compound  space group  system  experimental value  functional  remark  result
GaIn2SeTe2  #156  -  -  SevenNet-l3i5 (machine-learned potential)  -  elastic modulus C44 23.45 GPa; νH 0.309; longitudinal wave speed cL in a polycrystal 3.283 km s⁻¹; transverse elastic wave velocity in the polycrystal 1.725 km s⁻¹; Debye temperature ΘD from the average sound velocity 189.1 K
2H-S2Sn  -  2D sheet, 4 layers  -  LDA  -  cleaving energy 0.2 J/m2
CuScSe2  I-42d  -  -  PBE  doubtful: it includes the strain energy of another functional's geometry  E_form -1.0 eV per atom
GeSSnTe  #38  2D sheet, 1 layer  -  rev-vdW-DF2  doubtful  EA 3.9 eV
α-cristobalite O2Si  -  (100) facet, 7.6 Å film  -  PBE  -  average nearest-neighbor distance ⟨dNN⟩ 1.628 angstrom; z_max − z_min of the slab's atomic positions 4.601 angstrom; minimum interatomic distance 1.622 angstrom
C54-Si2Ti  -  (100) facet, 3.6 Å film  bulk Si2Ti (face-centred orthorhombic, Fddd): band gap = 0 eV (a metal, no gap)  PW91  -  calculated bandgap 0.0 eV
TiGeSi  F222  (110) surface, 8.5 Å film  -  PBE  -  surface energy 1.8 J/m2
PdAu  R-3m  Pt substituting for Au, under +1% of biaxial strain in the (0001) plane ({111} on the underlying cubic axes), 6.25% Pt  -  LDA  doubtful  density of states within about 0.4 eV of the Fermi energy 0.748 states/eV per atom
Al2GaInO6  #146  neutral vacancy on the gallium sublattice, 40-atom cell, from the pure elements  -  MACE-MPA-0 (machine-learned potential)  -  E_f 7.9 eV
omega-B2W  -  nitrogen-for-boron substitution (site 3 of 3), 4.17% N  -  r2SCAN  -  density of states within about 0.4 eV of the Fermi energy 0.373 states/eV per atom
Fe2O3  #167  -  Fe2O3 (α, corundum, R-3c): ordered moment = 5 μB (for Fe, approximate, neutron diffraction)  LDA  -  density of states within about 0.4 eV of the Fermi energy 0.793 states/eV per atom; spin polarization around the Fermi energy -70.76 %; largest single-site spin moment (m_max) 0.926 μB
Sn2SSe3  P2/m  Cl substituting for S, 1 in 4  -  r2SCAN+D3(BJ)  -  energy of substitution -0.4 eV
tetragonal WSi2  I4/mmm  (110) surface, 6.9 Å film  -  PBE  -  average nearest-neighbor distance ⟨dNN⟩ 2.540 angstrom; z_max − z_min of the slab's atomic positions 4.673 angstrom; minimum interatomic distance 2.515 angstrom
Ba2Si6Sr  #12  (010) facet, 4.0 Å film  -  r2SCAN+D4+SOC  -  workfunction 3.6 eV
SiVZr  #129  -  -  PET-MAD-S 1.6 (machine-learned potential)  -  E_form -0.8 eV per atom
C4Si3Sn  #156  (11-20) facet, 8.0 Å film  -  HSE06@PBE  -  calculated minimum direct band gap 1.114 eV
MgO6Sn5  #6  2D sheet, 1 layer  -  PBE+D3(BJ)  doubtful  EA 2.2 eV
MoSSe  #164  antimony-for-selenium substitution (site 1 of 2), 8.33% Sb  -  rev-vdW-DF2  doubtful: the moment doesn't fit the electron count, so bands are partly filled on this k-mesh  total magnetic moment per cell 0.621 μB; largest single-site spin moment (m_max) 0.092 μB
AuNiPdPt  #8  -  -  EAM (force field)  -  shear modulus (VRH average) 46.48 GPa; Young's modulus (Voigt–Reuss–Hill average) 129.1 GPa; highest phonon frequency at q = 0 for the cell used in the calculation 218.1 cm^-1; enthalpy of mixing ΔH_mix from the Pmm2 end members Pt2PdAu and Ni2PdAu -15.16 meV/atom
Ga3InS4  #156  phosphorus-for-sulfur substitution (site 2 of 4), 1 in 16  -  rev-vdW-DF2  doubtful: the moment doesn't fit the electron count, so bands are partly filled on this k-mesh  total magnetic moment per cell 0.556 μB; largest single-site spin moment (m_max) 0.062 μB
4H hexagonal Ag  -  -  -  WC  -  density of states within about 0.2 eV of the Fermi energy 0.280 states/eV per atom; mean magnitude of the group velocity on the Fermi surface 13.53 10⁵ m/s
GeO6Si2  #5  indium-for-silicon substitution, 1 in 8  -  RPBE  doubtful: it includes the strain energy of another functional's geometry  energy of substitution 6.8 eV
Al2BIn2P5  #8  (010) facet, 7.7 Å film  -  r2SCAN  -  EA 4.1 eV
SSiZr  #129  -  -  LDA  -  E_form -1.4 eV per atom
CdMgSSe  P3m1  Ag substituting for Cd, 1 in 9  -  HSE06  -  calculated largest spacing between adjacent energy levels near the Fermi level 2.087 eV; calculated gap between the highest occupied and lowest unoccupied levels 0.312 eV
Li7Mg  #187  neutral vacancy on the lithium sublattice (site 3 of 3), 48-atom cell  -  PBE  -  density of states within about 0.4 eV of the Fermi energy 0.458 states/eV per atom
AlCd2Cr3S8  #166  -  -  r2SCAN+rVV10  -  bulk modulus B0 92 GPa
Nb2O8ScY  #3  -  -  PBEsol  doubtful  electron effective mass m* 2.03 m0
Ni2GeSi  Pmn21  -  -  PBE  -  density of states within about 0.2 eV of the Fermi energy 0.311 states/eV per atom
PbCl2-type CaF2  -  (010) facet, 5.3 Å film  CaF2 (Fm-3m): ionisation energy = 11.96 eV (printed as work function, counted from valence band top)  PBEsol  -  ionisation energy 8.5 eV
TiHfCN  R3m  (11-20) surface, 4.7 Å film  -  SevenNet-l3i5 (machine-learned potential)  -  surface energy 3.1 J/m2
cubic O3SrTi  -  sodium-for-strontium substitution, 1 in 8  -  PBE  -  a 3.933 angstrom; average distance from the impurity site to the 12 nearest atoms 2.812 angstrom; change in cell volume per atom -0.381 %